## Co$_2$Ni$_3$Al$_5$ (space group Cmmm)
GGA-PBEsol results
electronic DOS in a window of about ±0.2 eV centered on the Fermi energy: 0.466 states/eV per atom